| formula | space group | system | functional | result |
|---|---|---|---|---|
| K2 Mo1 O4 | Fd-3m, No. 227 | keeping the Ag2MoO4 lattice | HSE06 | calculated smallest direct gap 6.516 eV |
| As1 Bi2 Ge8 P3 | Pm, No. 6 | keeping the Sn8Bi2AsP3 lattice | r2SCAN+rVV10 | density of states within about 0.4 eV of the Fermi level 0.315 states/eV per atom |
| Cd6 Mg1 S6 Se2 Zn1 | Fmm2, No. 42 | (010) in-plane biaxial strain of +1.2% | AK13 | electron effective mass 0.29 m_e |
| wurtzite InAs | - | +2.25% shear, axes [0001] and [1-100] | PET-OMat-S (machine-learned potential) | energy relative to the unstrained cell 0.949 meV/atom; shear stress 0.469 GPa |
| SrTlO6I | P312 | - | PBEsol | elastic constant C44 34.41 GPa; Poisson's ratio (Hill average) 0.318; longitudinal speed of sound in a polycrystal 4.521 km/s; transverse speed of sound in a polycrystal 2.335 km/s; elastic Debye temperature 313.7 K |
| Al4 Rh5 Tl1 | P4/mmm, No. 123 | +3.6% shear, axes [100] and [001] | PBEsol | density of states within about 0.2 eV of the Fermi level 0.265 states/eV per atom; energy relative to the unstrained cell 3.267 meV/atom; shear stress 2.042 GPa |
| Si2 Ti2 Zr1 | P4/mbm, No. 127 | under uniaxial strain of -2% in the [001] direction | PET-OMat-S (machine-learned potential) | volume 16 Å³/atom |
| In3 Mg1 Rh4 | Cmmm, No. 65 | - | r2SCAN | density 10.07 g/cm³; mean distance to the nearest neighbour 2.742 Å; lattice constant a 6.352 Å; lattice constant b 12.69 Å; lattice constant c 3.192 Å; mean distance from the In site to its 8 nearest neighbours 2.754 Å |